Calculated properties

Task: estimate the r2SCAN result for GaPd₄Ca₂Si₃ (space group P4̄m2).
Answer: unscreened free-electron (Drude) plasma energy 5.23 eV, minimum unscreened plasma energy over polarizations 4.43 eV, lowest plasmon frequency 14.63 eV, Q_LSP (−ε′/ε″) at 633 nm 0.78, αs (opaque sample) 29 % and visible light transmission (VLT) through a 10 nm film 36 %

Q: What does r2SCAN give for IrRhMoV (space group Pmmm)?
A: The unscreened free-electron (Drude) plasma energy is 7.26 eV, the minimum unscreened plasma energy over polarizations is 7.13 eV, the lowest plasmon frequency is 12.54 eV, the αs (opaque sample) is 33 %, the visible light transmission (VLT) through a 10 nm film is 9 % and the width of the energy range where the principal components of Re ε differ in sign is 0.00 eV.

Task: estimate the r2SCAN result for Ga₅ZnCa₆ (space group Cmmm).
Answer: unscreened free-electron (Drude) plasma energy 5.60 eV, minimum unscreened plasma energy over polarizations 4.94 eV, lowest plasmon frequency 11.43 eV, Q_LSP (−ε′/ε″) at 633 nm 0.84, αs (opaque sample) 31 % and visible light transmission (VLT) through a 10 nm film 39 %

Q: What does r2SCAN give for AuInSn2 (space group Cmcm)?
A: The unscreened free-electron (Drude) plasma energy is 6.42 eV, the minimum unscreened plasma energy over polarizations is 4.88 eV, the lowest plasmon frequency is 12.18 eV, the Q_LSP (−ε′/ε″) at 633 nm is 1.0, the αs (opaque sample) is 21 % and the visible light transmission (VLT) through a 10 nm film is 14 %.

Q: What does r2SCAN give for Ta2Rh2Au (space group P4/mbm)?
A: The unscreened free-electron (Drude) plasma energy is 3.88 eV, the minimum unscreened plasma energy over polarizations is 3.69 eV, the lowest plasmon frequency is 11.28 eV, the αs (opaque sample) is 44 %, the visible light transmission (VLT) through a 10 nm film is 23 % and the width of the energy range where the principal components of Re ε differ in sign is 0.00 eV.

Q: What does r2SCAN give for AlSb₂O₆ (space group P321)?
A: The unscreened free-electron (Drude) plasma energy is 2.19 eV, the minimum unscreened plasma energy over polarizations is 1.71 eV, the lowest plasmon frequency is 1.56 eV, the transparency window width above the plasmon energy is 0.64 eV, the αs (opaque sample) is 68 % and the visible light transmission (VLT) through a 10 nm film is 88 %.

Q: What does r2SCAN give for Hf2CoNi (space group Fm-3m)?
A: The unscreened free-electron (Drude) plasma energy is 4.46 eV, the lowest plasmon frequency is 18.04 eV, the αs (opaque sample) is 45 %, the visible light transmission (VLT) through a 10 nm film is 30 % and the average interband ε₂ between 800 and 2500 nm is 32.

Task: estimate the r2SCAN result for Ni₂MgY₂ (space group Immm).
Answer: unscreened free-electron (Drude) plasma energy 3.93 eV, minimum unscreened plasma energy over polarizations 3.15 eV, lowest plasmon frequency 12.63 eV, Q_LSP (−ε′/ε″) at 633 nm 0.20, αs (opaque sample) 40 % and visible light transmission (VLT) through a 10 nm film 28 %

Q: What does r2SCAN give for LiMgPdSb (space group F-43m)?
A: The unscreened free-electron (Drude) plasma energy is 2.23 eV, the lowest plasmon frequency is 15.27 eV, the αs (opaque sample) is 56 %, the visible light transmission (VLT) through a 10 nm film is 24 % and the average interband ε₂ between 800 and 2500 nm is 10.

Q: What does r2SCAN give for In₂ZnSr (space group Cmcm)?
A: The unscreened free-electron (Drude) plasma energy is 5.00 eV, the minimum unscreened plasma energy over polarizations is 3.46 eV, the lowest plasmon frequency is 10.98 eV, the Q_LSP (−ε′/ε″) at 633 nm is 0.10, the αs (opaque sample) is 39 % and the visible light transmission (VLT) through a 10 nm film is 26 %.

Task: estimate the r2SCAN result for HfZr3 (space group P63/mmc).
Answer: unscreened free-electron (Drude) plasma energy 3.97 eV, minimum unscreened plasma energy over polarizations 3.85 eV, lowest plasmon frequency 7.89 eV, Q_LSP (−ε′/ε″) at 633 nm 0.08, αs (opaque sample) 38 % and visible light transmission (VLT) through a 10 nm film 15 %

Q: What does r2SCAN give for ordered Hf₀.₇₅Zr₀.₂₅As₀.₅P₀.₅ (space group P3m1)?
A: The unscreened free-electron (Drude) plasma energy is 3.08 eV, the minimum unscreened plasma energy over polarizations is 2.39 eV, the lowest plasmon frequency is 19.35 eV, the αs (opaque sample) is 46 %, the visible light transmission (VLT) through a 10 nm film is 26 % and the width of the energy range where the principal components of Re ε differ in sign is 0.00 eV.

Q: What does r2SCAN give for CaPd5P2 (space group Immm)?
A: The unscreened free-electron (Drude) plasma energy is 3.29 eV, the minimum unscreened plasma energy over polarizations is 2.91 eV, the lowest plasmon frequency is 15.39 eV, the Q_LSP (−ε′/ε″) at 633 nm is 0.08, the αs (opaque sample) is 44 % and the visible light transmission (VLT) through a 10 nm film is 34 %.

Task: estimate the r2SCAN result for ScMg4Pd15 (space group P4/mmm).
Answer: unscreened free-electron (Drude) plasma energy 4.86 eV, minimum unscreened plasma energy over polarizations 4.49 eV, Q_LSP (−ε′/ε″) at 633 nm 0.04, αs (opaque sample) 36 %, visible light transmission (VLT) through a 10 nm film 23 % and width of the energy range where the principal components of Re ε differ in sign 0.00 eV

Task: estimate the r²SCAN+rVV10 result for PtIr₃La₈Te₄ (space group R3̄m).
Answer: unscreened free-electron (Drude) plasma energy 3.46 eV, minimum unscreened plasma energy over polarizations 3.38 eV, lowest plasmon frequency 13.30 eV, αs (opaque sample) 61 %, visible light transmission (VLT) through a 10 nm film 44 % and width of the energy range where the principal components of Re ε differ in sign 0.00 eV

Task: estimate the r2SCAN result for Y3Rh7Pd2 (space group R-3m).
Answer: unscreened free-electron (Drude) plasma energy 3.60 eV, minimum unscreened plasma energy over polarizations 2.91 eV, lowest plasmon frequency 9.93 eV, Q_LSP (−ε′/ε″) at 633 nm 0.39, αs (opaque sample) 33 % and visible light transmission (VLT) through a 10 nm film 19 %

Q: What does r2SCAN give for Al₄Co₅Cr (space group P4/mmm)?
A: The unscreened free-electron (Drude) plasma energy is 3.03 eV, the minimum unscreened plasma energy over polarizations is 2.64 eV, the lowest plasmon frequency is 18.53 eV, the αs (opaque sample) is 47 %, the visible light transmission (VLT) through a 10 nm film is 24 % and the width of the energy range where the principal components of Re ε differ in sign is 0.00 eV.

Q: What does r2SCAN give for AlNi₉Ta₂ (space group P4/mmm)?
A: The unscreened free-electron (Drude) plasma energy is 2.17 eV, the minimum unscreened plasma energy over polarizations is 1.57 eV, the lowest plasmon frequency is 17.95 eV, the αs (opaque sample) is 39 %, the visible light transmission (VLT) through a 10 nm film is 13 % and the width of the energy range where the principal components of Re ε differ in sign is 0.00 eV.

Q: What does r2SCAN give for Pt₂MgLaGe₂ (space group P3̄m1)?
A: The unscreened free-electron (Drude) plasma energy is 5.12 eV, the minimum unscreened plasma energy over polarizations is 3.70 eV, the lowest plasmon frequency is 14.96 eV, the αs (opaque sample) is 46 %, the visible light transmission (VLT) through a 10 nm film is 37 % and the width of the energy range where the principal components of Re ε differ in sign is 0.00 eV.

Task: estimate the r2SCAN result for ordered LaCu₂Sn₀.₅Ge₁.₅ (space group P4̄m2).
Answer: unscreened free-electron (Drude) plasma energy 4.46 eV, minimum unscreened plasma energy over polarizations 3.50 eV, lowest plasmon frequency 14.25 eV, αs (opaque sample) 43 %, visible light transmission (VLT) through a 10 nm film 25 % and width of the energy range where the principal components of Re ε differ in sign 0.00 eV

Task: estimate the r2SCAN result for Sr2Mg6Si3 (space group P-62m).
Answer: unscreened free-electron (Drude) plasma energy 2.42 eV, minimum unscreened plasma energy over polarizations 1.83 eV, lowest plasmon frequency 12.16 eV, αs (opaque sample) 52 %, visible light transmission (VLT) through a 10 nm film 21 % and width of the energy range where the principal components of Re ε differ in sign 0.00 eV

Q: What does r2SCAN give for Au₄Mg₂YLa (space group R3̄m)?
A: The unscreened free-electron (Drude) plasma energy is 5.05 eV, the minimum unscreened plasma energy over polarizations is 3.92 eV, the lowest plasmon frequency is 11.39 eV, the Q_LSP (−ε′/ε″) at 633 nm is 0.78, the αs (opaque sample) is 34 % and the visible light transmission (VLT) through a 10 nm film is 42 %.

Task: estimate the r2SCAN result for In₄Ag₅Sr₂ (space group Fmmm).
Answer: unscreened free-electron (Drude) plasma energy 3.62 eV, minimum unscreened plasma energy over polarizations 3.39 eV, lowest plasmon frequency 8.82 eV, Q_LSP (−ε′/ε″) at 633 nm 0.48, αs (opaque sample) 35 % and visible light transmission (VLT) through a 10 nm film 25 %

Task: estimate the r2SCAN result for Os₃Pu₂Si (space group R3̄m).
Answer: unscreened free-electron (Drude) plasma energy 3.48 eV, minimum unscreened plasma energy over polarizations 3.16 eV, lowest plasmon frequency 17.65 eV, Q_LSP (−ε′/ε″) at 633 nm 0.21, αs (opaque sample) 36 % and visible light transmission (VLT) through a 10 nm film 18 %

Q: What does r2SCAN give for Ga₄Ru₅W (space group P4/mmm)?
A: The unscreened free-electron (Drude) plasma energy is 5.50 eV, the minimum unscreened plasma energy over polarizations is 3.14 eV, the lowest plasmon frequency is 22.16 eV, the αs (opaque sample) is 43 %, the visible light transmission (VLT) through a 10 nm film is 24 % and the width of the energy range where the principal components of Re ε differ in sign is 0.00 eV.

Task: estimate the r2SCAN result for Al₁₆Ni₃Zr₄ (space group P4/mmm).
Answer: unscreened free-electron (Drude) plasma energy 3.72 eV, minimum unscreened plasma energy over polarizations 3.32 eV, lowest plasmon frequency 16.39 eV, αs (opaque sample) 42 %, visible light transmission (VLT) through a 10 nm film 23 % and width of the energy range where the principal components of Re ε differ in sign 0.00 eV

Task: estimate the r2SCAN result for PdCa₃ (space group Pnma).
Answer: unscreened free-electron (Drude) plasma energy 2.72 eV, minimum unscreened plasma energy over polarizations 2.40 eV, lowest plasmon frequency 9.33 eV, Q_LSP (−ε′/ε″) at 633 nm 1.3, αs (opaque sample) 32 % and visible light transmission (VLT) through a 10 nm film 55 %

Q: What does r2SCAN give for Ni₂HfLa (space group P4/mmm)?
A: The unscreened free-electron (Drude) plasma energy is 5.06 eV, the minimum unscreened plasma energy over polarizations is 3.99 eV, the lowest plasmon frequency is 11.80 eV, the Q_LSP (−ε′/ε″) at 633 nm is 0.03, the αs (opaque sample) is 41 % and the visible light transmission (VLT) through a 10 nm film is 29 %.

Task: estimate the r2SCAN result for Au₃Sc₂La (space group P4/mmm).
Answer: unscreened free-electron (Drude) plasma energy 4.79 eV, minimum unscreened plasma energy over polarizations 2.77 eV, lowest plasmon frequency 11.88 eV, Q_LSP (−ε′/ε″) at 633 nm 0.34, αs (opaque sample) 39 % and visible light transmission (VLT) through a 10 nm film 37 %

Q: What does r2SCAN give for YCu2GeSi (space group I4mm)?
A: The unscreened free-electron (Drude) plasma energy is 4.90 eV, the minimum unscreened plasma energy over polarizations is 4.75 eV, the lowest plasmon frequency is 16.34 eV, the Q_LSP (−ε′/ε″) at 633 nm is 0.01, the αs (opaque sample) is 45 % and the visible light transmission (VLT) through a 10 nm film is 29 %.

Task: estimate the r2SCAN result for Zn₂Ru₂YC (space group P4/mmm).
Answer: unscreened free-electron (Drude) plasma energy 4.16 eV, minimum unscreened plasma energy over polarizations 3.76 eV, lowest plasmon frequency 15.11 eV, αs (opaque sample) 46 %, visible light transmission (VLT) through a 10 nm film 26 % and width of the energy range where the principal components of Re ε differ in sign 0.00 eV

Task: estimate the r2SCAN result for TiScB₄ (space group P6/mmm).
Answer: unscreened free-electron (Drude) plasma energy 5.32 eV, minimum unscreened plasma energy over polarizations 5.11 eV, lowest plasmon frequency 21.36 eV, αs (opaque sample) 49 %, visible light transmission (VLT) through a 10 nm film 27 % and width of the energy range where the principal components of Re ε differ in sign 0.00 eV